r2SCAN+rVV10 predicts that the etch step *OH + *OH → *O + H2O(g) (H2O forming from OH and a neighbouring OH; once the site has reacted with 2 HBr) on bare monoclinic ZrO2(-111) (1.33 nm² cell) (remark: the saddle covers only a later part of the step) has an oxygen-hydrogen distance in the transition-state geometry, for the bond that forms of 1.13 Å, a r(O-H) at the TS, bond broken of 1.36 Å, an O-Zr interatomic distance at the saddle point, shorter of two bonds the reaction breaks of 2.27 Å, an O-Zr interatomic distance at the saddle point, longer of two bonds the reaction breaks of 2.52 Å and a lower bound on the barrier's imaginary frequency along the reaction coordinate at the transition state of 668 cm-1.
r2SCAN+rVV10 gives the reaction O-InMe2* + O → O-InMe(CH2)* + OH (hydrogen abstraction by a radical; following O-H* + InMe3 → O-InMe2* + CH4; the grafted In is bonded to one O and one OH of the surface) on SiO$_{2}$(101) (α-cristobalite, 4.9 single silanols/nm²) (periodic cell with a 1.63 nm² cross section) a saddle-point distance R(O···H) of the bond formed in the reaction of 1.33 Å, a TS bond length of the scissile C-H bond of 1.22 Å and a lower limit for the imaginary reaction-coordinate frequency of the activated complex of 319 cm-1.
r2SCAN+rVV10 predicts that the reaction CF3COOH → C2OF3* + O* + H* (in which further bonds part too) on W (110), bare (lateral cell area: 1.13 nm²) has a d$_{TS}$(O–H) of the bond cleaved in the reaction of 1.25 Å, a lower bound for the imaginary normal-mode frequency of the first-order saddle point of 1428 cm-1 and a zero-point energy correction to the transition-state energy relative to the separated reactants of -0.21 eV.